B-O bond-breaking reaction in wet etching of borosilicate glass (modeled as a B(OH)F-OSi(OH)3 cluster) by aqueous H2F3⁻, associative attack at 1 molar etchant, with 3 more water molecules included explicitly | LC-ωPBE-D3(BJ)/SMD//B3LYP-D4 (remark: this method missed its lab check; rough, as its top isn't a saddle) | Gibbs energy of activation at 25 °C taken as the largest increase from the reactants or any preceding minimum on or off the reaction path: 47.4 kJ mol⁻¹ | base-10 logarithm of the per-bond Eyring rate in s⁻¹ at 25 °C and an etchant concentration of 1 mol L⁻¹: 4.5
NH3-assisted hydrolysis of the Ge-H bond in GeH(SiH3)2-H, a SiGe cluster model, in water, 3 extra explicit H2O, [etchant] = 1 M, direct route, no adduct | ωB97M-V/SMD//B3LYP-D4 (remark: this method missed its lab check; ωB97M-V's barriers for Ge and SiGe are far above those from measured etch rates) | activation free energy at 25 °C (largest rise from the reactants or any earlier minimum): 146.5 kJ mol⁻¹ | base-10 logarithm of the per-bond Eyring rate in s⁻¹ at 25 °C and an etchant concentration of 1 mol L⁻¹: -12.9 | Eyring log(k2/M⁻¹ s⁻¹) per bond at 25 °C and infinite dilution: -12.9